Calculated properties

[HSE06] CsSmS2 (R-3m) (remark: 4f levels left out): calculated least direct gap = 3.48 eV
[HSE06] K2Co3F8 (C2/m): calculated least direct gap = 4.93 eV
[HSE06] CdCl₈CsFe₂ (P-1): calculated least direct gap = 1.26 eV
[HSE06] F₆FeMgSn (C2): calculated least direct gap = 3.87 eV, calculated band gap with spin-orbit coupling = 3.71 eV
[HSE06] Ra2Mn2OSe2F2 (I4/mmm): calculated least direct gap = 3.14 eV, calculated band gap with spin-orbit coupling = 2.61 eV
[HSE06] C13H11NO (P-1): calculated least direct gap = 4.20 eV, calculated band gap with spin-orbit coupling = 4.08 eV
[HSE06] Ba₃ErNp₂O₉ (Cm) (remark: 4f levels left out): calculated least direct gap = 2.55 eV
[HSE06] AlH₇Sr₂ (C2/c): calculated least direct gap = 4.37 eV, calculated band gap with spin-orbit coupling = 4.09 eV
[HSE06] C₁₅H₁₆O₃S (Pc): calculated least direct gap = 4.20 eV, calculated band gap with spin-orbit coupling = 4.20 eV
[HSE06] C₂₄H₂₂N₈O₈Zn (P-1): calculated least direct gap = 3.15 eV, calculated band gap with spin-orbit coupling = 3.15 eV
[HSE06] Ag₅ClF₄ (I4/m): calculated least direct gap = 1.99 eV, calculated band gap with spin-orbit coupling = 1.51 eV
[HSE06] triplite-type Co₂FO₄P: calculated least direct gap = 4.89 eV